* triclinic Hg4Zn4SeSTe6 [P1, No. 1], biaxially strained by +3.6% in the (001) plane, cell otherwise fixed: r²SCAN ⟨dNN⟩ 2.644 angstrom, shortest Se nearest-neighbour distance 2.530 angstrom, maximum distance from Se to its first-shell neighbors 2.772 angstrom
* rhombohedral Rh3PO7 [R3m, No. 160], at the lattice parameters of Co3PO7: GGA-PBEsol ⟨dNN⟩ 1.713 angstrom, avg. NN distance at the Rh site (5 neighbors) 1.914 angstrom
* orthorhombic TlNbF8 [Amm2, No. 38], at the lattice parameters of ScNbF8: GGA-PBEsol ⟨dNN⟩ 1.969 angstrom, avg. NN distance at the Tl site (6 neighbors) 2.157 angstrom
* tetragonal CaCu6Ga2 [P4/mmm, No. 123], at the lattice parameters of CaCu6Si2: r²SCAN ⟨dNN⟩ 2.480 angstrom, avg. NN distance at the Ga site (6 neighbors) 2.439 angstrom
* rhombohedral YGa5AlN7 [R3m, No. 160], at the lattice parameters of YSc5AlN7: r²SCAN ⟨dNN⟩ 2.100 angstrom, avg. NN distance at the Ga site (6 neighbors) 2.254 angstrom
* orthorhombic RbCNS [Pbcm, No. 57], at the lattice parameters of KCNS: GGA-PBEsol ⟨dNN⟩ 1.739 angstrom, avg. NN distance at the Rb site (4 neighbors) 2.966 angstrom
* rhombohedral NbZn4 [R-3m, No. 166], at the lattice parameters of NbAu4: r²SCAN ⟨dNN⟩ 2.897 angstrom, avg. NN distance at the Zn site (12 neighbors) 2.914 angstrom
* orthorhombic W3NbS6Te2 [Imm2, No. 44], at the lattice parameters of W3VS6Te2: r2SCAN+D3(BJ) ⟨dNN⟩ 2.453 angstrom, avg. NN distance at the Nb site (6 neighbors) 2.446 angstrom